Calculated properties

K2SnS6O21 (space group P-3) was studied in r²SCAN shifted to the HSE06 gap, where its refractive index at 589 nm (across c) equals 1.56 and its refractive index at 589 nm (along c) equals 1.57.

orthorhombic SmErS₂Br₂ (space group Pmm2, no. 25) was studied in r²SCAN+rVV10 shifted to the HSE06 gap, where its refractive index at 589 nm (along a) equals 2.23, its refractive index at 589 nm (along b) equals 2.28 and its refractive index at 589 nm (along c) equals 2.13.

Within r²SCAN+U shifted to the HSE06 gap, monoclinic Li₂TiVO₄ (space group P2/m, no. 10) is found to have a refractive index at 589 nm (at 3° from a) of 3.79, a refractive index at 589 nm (nearly perpendicular to the ab plane) of 2.08 and a refractive index at 589 nm (along b) of 3.29.

Within r²SCAN+rVV10 shifted to the HSE06 gap, Rb2TmYS4 (space group P2/m) is found to have a refractive index at 589 nm (perpendicular to the ab plane) of 2.17, a refractive index at 589 nm (along b) of 2.27 and a refractive index at 589 nm (along a) of 2.27.

Within r²SCAN+U shifted to the HSE06 gap, Mg2MnNb2O8 (space group C2/c) is found to have a refractive index at 589 nm (along b) of 2.10, a refractive index at 589 nm (at 37° from c) of 2.12 and a refractive index at 589 nm (at 37° from a) of 2.18.

monoclinic RbSb₂ (space group C2/m, no. 12) was studied in r²SCAN+rVV10 shifted to the HSE06 gap, where its refractive index at 589 nm (at 20° from a) equals 3.00, its refractive index at 589 nm (at 36° from c) equals 4.01 and its refractive index at 589 nm (along b) equals 4.45.

Within r²SCAN+rVV10 shifted to the HSE06 gap, Na2CeAs2 (space group P-3m1) is found to have a refractive index at 589 nm (across c) of 4.12 and a refractive index at 589 nm (along c) of 3.43.

orthorhombic Cs₃KTe₄ (space group Immm, no. 71) was studied in r²SCAN+rVV10 shifted to the HSE06 gap, where its refractive index at 589 nm (along a) equals 1.91, its refractive index at 589 nm (along b) equals 2.50 and its refractive index at 589 nm (along c) equals 1.95.

monoclinic Cs₂LuP₂S₇ (space group C2, no. 5) was studied in r²SCAN+rVV10 shifted to the HSE06 gap, where its refractive index at 589 nm (at 24° from a) equals 2.17, its refractive index at 589 nm (along b) equals 2.25 and its refractive index at 589 nm (at 45° from c) equals 2.29.

monoclinic C₁₃H₁₆O₃ (space group P2₁, no. 4) was studied in r²SCAN+rVV10 shifted to the HSE06 gap, where its refractive index at 589 nm (at 14° from c) equals 1.63, its refractive index at 589 nm (along b) equals 1.66 and its refractive index at 589 nm (at 16° from a) equals 1.67.

Within r²SCAN+U shifted to the HSE06 gap, monoclinic Zn₂Mn₃O₈ (space group C2/m, no. 12) is found to have a refractive index at 589 nm (at 5° from a) of 2.37, a refractive index at 589 nm (along b) of 2.53 and a refractive index at 589 nm (nearly perpendicular to the ab plane) of 2.54.

Within r²SCAN+rVV10 shifted to the HSE06 gap, RbBi2Cl7 (space group Cmmm) is found to have a refractive index at 589 nm (along a) of 2.13, a refractive index at 589 nm (along b) of 2.20 and a refractive index at 589 nm (along c) of 2.30.

triclinic PbSbF₇ (space group P-1, no. 2) was studied in r²SCAN+rVV10 shifted to the HSE06 gap, where its refractive index at 589 nm (at 24° from b) equals 1.64, its refractive index at 589 nm (at 46° from a) equals 1.66 and its refractive index at 589 nm (at 42° from c) equals 1.67.

Within r²SCAN+rVV10 shifted to the HSE06 gap, orthorhombic Rb₂KLiBr₄ (space group Imma, no. 74) is found to have a refractive index at 589 nm (along a) of 1.68, a refractive index at 589 nm (along b) of 1.67 and a refractive index at 589 nm (along c) of 1.68.

monoclinic Rb₃Au₂TlBi₂ (space group Pm, no. 6) was studied in r²SCAN shifted to the HSE06 gap with spin–orbit coupling, where its refractive index at 589 nm (at 20° from a) equals 2.55, its refractive index at 589 nm (along b) equals 3.52 and its refractive index at 589 nm (at 42° from c) equals 3.56.

Within r²SCAN+U shifted to the HSE06 gap, tetragonal K₂CoWO₂(PO₄)₂ (space group P4₁2₁2, no. 92) is found to have a refractive index at 589 nm (across c) of 1.78 and a refractive index at 589 nm (along c) of 1.84.

Within r²SCAN+rVV10 shifted to the HSE06 gap, triclinic C₆H₄AgN₃O₃ (space group P-1, no. 2) is found to have a refractive index at 589 nm (at 48° from c) of 1.71, a refractive index at 589 nm (at 42° from c) of 2.07 and a refractive index at 589 nm (at 40° from b) of 2.16.

tetragonal Rb₂Pa₂O₅F₂ (space group I4/mmm, no. 139) was studied in r²SCAN shifted to the HSE06 gap with spin–orbit coupling, where its refractive index at 589 nm (across c) equals 1.80 and its refractive index at 589 nm (along c) equals 1.72.

Within r²SCAN+U+rVV10 shifted to the HSE06 gap, BaMoCl6 (space group R-3) is found to have a refractive index at 589 nm (across c) of 2.08 and a refractive index at 589 nm (along c) of 2.25.

Within r²SCAN+rVV10 shifted to the HSE06 gap, triclinic C₁₁H₁₄CuN₄O₇ (space group P-1, no. 2) is found to have a refractive index at 589 nm (at 55° from b) of 1.50, a refractive index at 589 nm (at 31° from a) of 1.86 and a refractive index at 589 nm (at 28° from c) of 1.91.

Within r²SCAN+rVV10 shifted to the HSE06 gap, orthorhombic NH₄(H₂O₂)F (space group Pnma, no. 62) is found to have a refractive index at 589 nm (along a) of 1.41, a refractive index at 589 nm (along b) of 1.45 and a refractive index at 589 nm (along c) of 1.51.

orthorhombic Ag₂CdSBr₂ (space group Cmc2₁, no. 36) was studied in r²SCAN+rVV10 shifted to the HSE06 gap, where its refractive index at 589 nm (along a) equals 2.41, its refractive index at 589 nm (along b) equals 2.37 and its refractive index at 589 nm (along c) equals 2.27.

triclinic C₇H₅BrClNO₂ (space group P1, no. 1) was studied in r²SCAN+rVV10 shifted to the HSE06 gap, where its refractive index at 589 nm (at 19° from a) equals 1.61, its refractive index at 589 nm (at 28° from b) equals 1.86 and its refractive index at 589 nm (perpendicular to the ab plane) equals 1.97.

monoclinic Na₃Co₅O₁₀ (space group Cm, no. 8) was studied in r²SCAN+U shifted to the HSE06 gap, where its refractive index at 589 nm (perpendicular to the ab plane) equals 2.18, its refractive index at 589 nm (at 9° from b) equals 2.72 and its refractive index at 589 nm (at 9° from a) equals 2.74.

Within r²SCAN+U+rVV10 shifted to the HSE06 gap, BiCrBr6 (space group C2) is found to have a refractive index at 589 nm (nearly perpendicular to the ab plane) of 2.25, a refractive index at 589 nm (at 5° from a) of 2.36 and a refractive index at 589 nm (along b) of 2.36.

Within r²SCAN+U+rVV10 shifted to the HSE06 gap, AgMnBrCl6 (space group C2) is found to have a refractive index at 589 nm (at 39° from a) of 2.18, a refractive index at 589 nm (at 38° from c) of 2.39 and a refractive index at 589 nm (along b) of 2.53.

Within r²SCAN shifted to the HSE06 gap with spin–orbit coupling, monoclinic NaPb₂ICl₄ (space group C2/m, no. 12) is found to have a refractive index at 589 nm (at 23° from c) of 2.19, a refractive index at 589 nm (along b) of 2.52 and a refractive index at 589 nm (at 44° from a) of 2.62.

rhombohedral MoSiP₃O₁₁ (space group R-3c, no. 167) was studied in r²SCAN+U shifted to the HSE06 gap, where its refractive index at 589 nm (across c) equals 1.70 and its refractive index at 589 nm (along c) equals 1.69.

Within r²SCAN shifted to the HSE06 gap, ZnSnF4 (space group C2/c) is found to have a refractive index at 589 nm (along b) of 1.78, a refractive index at 589 nm (nearly perpendicular to the bc plane) of 1.79 and a refractive index at 589 nm (at 9° from c) of 1.80.

Within r²SCAN+rVV10 shifted to the HSE06 gap, monoclinic Zr₂TiSe₆ (space group C2/m, no. 12) is found to have a refractive index at 589 nm (at 30° from a) of 3.11, a refractive index at 589 nm (at 46° from c) of 4.79 and a refractive index at 589 nm (along b) of 4.88.

Ba3LuB9O18 (space group P63/m) was studied in r²SCAN shifted to the HSE06 gap, where its refractive index at 589 nm (across c) equals 1.71 and its refractive index at 589 nm (along c) equals 1.63.

Within r²SCAN+rVV10 shifted to the HSE06 gap, Ra3As2S8 (space group P-3m1) is found to have a refractive index at 589 nm (across c) of 2.34 and a refractive index at 589 nm (along c) of 2.36.